Computed values

[optB88-vdW//r²SCAN+rVV10] clean TiN (100) facet, reaction [C2H5O]* + Mo(CO)6 → [C2H5O]Mo(CO)5* + CO at a full inhibitor layer of ethanol (bound by EtOH → C2H5O* + ½ H2; 6.7 per nm²), surface cell area 1.78 nm² (remark: not checked against measurements; from a constrained structure, not a true saddle; its electronic state is in doubt): activation energy E_a referenced to the adsorbed state = 4.41 eV
[transition-state theory on r²SCAN+rVV10] clean Cu(111) surface, tricarbonyl(trimethylenemethane)ruthenium adsorbed on a full inhibitor layer of butyl(dimethylamino)dimethylsilane (bound by SiMe2(nBu)(NMe2) → SiC8H20N* + ½ H2; 1.3 per nm²), surface cell area 1.48 nm² (remark: not checked against measurements; with estimated vibrations): Arrhenius parameter E_a of molecular desorption at 250 °C = 0.61 eV, log10 A (s⁻¹), molecular desorption, 250 °C = 17.6, log10(k_des/s⁻¹) for molecular desorption at 150 °C = 10.3, log10(k_des/s⁻¹) for molecular desorption at 250 °C = 11.7, log10(k_des/s⁻¹) for molecular desorption at 350 °C = 12.6
[transition-state theory on rev-vdW-DF2//r²SCAN+rVV10] bare W(110), reaction Hf(NMe2)4 → Hf(NMe2)3* + NMe2* (Hf(NMe2)4 = tetrakis(dimethylamido)hafnium) at a full inhibitor layer of diethyl disulfide (bound by Et2S2 → 2 C2H5S*; 2.7 per nm²), less one molecule per cell,, 1.48 nm² cell, gas at 10 Pa (remark: not checked against measurements; an unconfirmed saddle; the inhibitors move aside, over an unknown barrier; the product can fall back, so it assumes a further step that takes 1 s; the reference layer relaxed to a lower form; with estimated vibrations): log10 of net reaction events per site per second at 150 °C, disregarding competing reactions = -15.6, log10 of net reaction events per site per second at 250 °C, disregarding competing reactions = -16.4, log10 of net reaction events per site per second at 350 °C, disregarding competing reactions = -16.9
[HSE06-D3(BJ)//r²SCAN+rVV10] amorphous Si3N4 with 4.3 NH2 and 4.3 NH per nm², reaction [C6H5O]* + MoCl5 → Cl* + [C6H5O]MoCl4 at a full inhibitor layer of phenol (bound by phenol → C6H5O* + H*; 1.7 per nm²), 1.16 nm² cell (remark: not checked against measurements; from a constrained structure, not a true saddle; its edge-sharing tetrahedra may be unusually reactive; its electronic state is in doubt; one patch of a glass that a learned potential made; the slab has a lower form): transition-state energy relative to the separated reactants = 0.44 eV, activation energy E_a referenced to the adsorbed state = 2.18 eV
[ωB97M-V//r²SCAN+rVV10] amorphous SiO2 with 4.1 OH per nm², reaction O-[C6H15Si]* + HfCl4 → O-HfCl3* + [C6H15Si]Cl at a full inhibitor layer of (tert-butyl)(dimethylamino)dimethylsilane (bound by SiMe2(tBu)(NMe2) + H* → SiC6H15* + C2H7N; 2.1 per nm²), 1.45 nm² cell (remark: not checked against measurements; one patch of a glass that a learned potential made; the slab has a lower form): transition-state energy relative to the separated reactants = 1.30 eV, activation energy E_a referenced to the adsorbed state = 2.25 eV, reaction energy from the separated reactants to the adsorbed products = -0.43 eV, reaction energy between isolated reactants and isolated products = -0.09 eV
[r²SCAN+rVV10] clean Ru(0001) surface, Co(CO)3(NO) adsorbed on a full inhibitor layer of (dimethylamino)trimethylsilane (bound by SiMe3(NMe2) → SiC5H14N* + ½ H2; 1.9 per nm²), surface cell area 1.57 nm² (remark: not checked against measurements; it binds more strongly between the inhibitors): molecular adsorption energy, E(surface + molecule) − E(surface) − E(molecule) = -0.41 eV
[transition-state theory on ωB97M-V//r²SCAN+rVV10] amorphous HfO₂ slab terminated by 6.7 F per nm², HfCl4 adsorbed on a full inhibitor layer of aniline (bound by aniline → aniline*; 3.3 per nm²), surface cell area 1.19 nm² (remark: not checked against measurements; one patch of a glass that a learned potential made; the slab has a lower form; with estimated vibrations): Arrhenius parameter E_a of molecular desorption at 250 °C = 0.52 eV, log10(k_des/s⁻¹) for molecular desorption at 150 °C = 10.3, log10(k_des/s⁻¹) for molecular desorption at 250 °C = 11.5, log10(k_des/s⁻¹) for molecular desorption at 350 °C = 12.3
[rev-vdW-DF2//r²SCAN+rVV10] amorphous Al2O3 with 7.2 OH per nm², reaction O-[C10H23Si]* + MoO2Cl2 → O-MoOCl2(O[C10H23Si])* at a full inhibitor layer of (dimethylamino)dimethyl(octyl)silane (bound by SiMe2(nOct)(NMe2) + H* → SiC10H23* + C2H7N; 2.7 per nm²), 1.11 nm² cell (remark: not checked against measurements; an unconfirmed saddle; one patch of a glass that a learned potential made; the slab has a lower form): transition-state energy relative to the separated reactants = 0.85 eV, activation energy E_a referenced to the adsorbed state = 1.43 eV